Computed values

Formula & Symmetry & Theory & Cell volume per atom [A^3/atom] \\
\hline
NaAgF$_2$ & #11 & CHGNet 0.3.0 (machine-learned potential) & 14 \\
Hf$_2$ZrS$_6$ & #8 & SOGGA & 21 \\
LaCo$_2$B$_2$ & #139 & SG4 & 13 \\
Au$_3$As & #221 & PBEsol & 29 \\
BaPdP$_2$ & #63 & HSE06 & 21 \\
ordered Mg$_{0.4}$Hg$_{0.6}$S$_{0.2}$Te$_{0.8}$ & #160 & PBEsol & 32 \\
SrNiSi$_2$ & #166 & PBEsol & 18 \\
CaRuRhP$_2$ & #119 & r2SCAN & 16 \\